Calculations on a random alloy of CuIn0.25Al0.75Te2 [I-42d] with r2SCAN+rVV10 yield a heat of mixing of 3.0 meV atom⁻¹, a ΔH_mix/[x(1 − x)] of 0.065 eV per shared site, a density of 5.51 g/cm³ and a relative excess volume V^E/V_Vegard of 0.0 %. Calculations on a LaMgPdGe₂(103) slab [#119] (Pd termination above Ge) with r²SCAN yield a vacuum work function of 3.89 eV. Calculations on C substituting for Sb (CSb) in Ga₇AlSb₈ [#216] (site 16e, (x, y, z) = (0.37, 0.37, 0.37), μ limit with the lowest defect E_form) with r2SCAN+rVV10 with HSE06 band edges yield a formation energy in the 0 charge state with the Fermi level at the valence band maximum of 2.47 eV and a formation energy in the -1 charge state with the Fermi level at the valence band maximum of 2.49 eV. With r2SCAN+rVV10 with HSE06 band edges, we obtain for a Bi monovacancy (VBi) in tetradymite-type Bi₂TeSe₂ (in the growth regime where the defect forms most readily) (remark: further charges may be stable) a formation energy in the +1 charge state with the Fermi level at the valence band maximum of 0.97 eV, a formation energy in the 0 charge state with the Fermi level at the valence band maximum of 2.04 eV, a formation energy in the -1 charge state with the Fermi level at the valence band maximum of 2.04 eV and a formation energy in the -3 charge state with the Fermi level at the valence band maximum of 2.54 eV.